Simulation summary

| Compound | Space group | System | Method | Vacuum work function [eV] |
|---|---|---|---|---|
| NbTaSn₂S₄(0001) surface | P-6m2, no. 187 | Sn-terminated, with S beneath | r2SCAN | 3.23 |
| GaPtZr(11-22) surface | P-62c, no. 190 | Pt-terminated, with ZrPt beneath | r2SCAN | 4.13 |
| V3CrMn4 | P4/mmm | (100) surface, ending in V3Cr over 4 Mn | r2SCAN | 3.45 |
| YAg2In | Fm-3m | (111) surface, ending in half a plane of In over Ag | r2SCAN | 4.41 |
| FeMn₃Si₄(11-20) surface | R3, no. 146 | Si-terminated, with FeSi beneath | r2SCAN | 4.94 |
| Bi₂SnZn(101) surface | I-42d, no. 122 | terminated by half a plane of Bi, with Zn beneath | r2SCAN+rVV10 | 4.33 |
| CuCr2O4 | I41/amd | (101) surface, ending in half a plane of Cr over Cu | r2SCAN | 3.91 |
| Sn₂CuPt(10-11) surface | P-3m1, no. 164 | Sn-terminated, with Cu beneath | r2SCAN | 4.42 |
| TiNiGe | Pnma | (001) surface, ending in Ni over Ge | r2SCAN | 4.50 |
| HgHf₂(001) surface | I4/mmm, no. 139 | Hf-terminated, with Hf beneath | r2SCAN | 3.68 |
| CuNiBaAs₂(103) surface | I-4m2, no. 119 | Ni-terminated, with As beneath | r2SCAN | 3.67 |
| half-Heusler RhHfSb(111) surface | - | Hf-terminated, with Rh beneath | r2SCAN | 3.66 |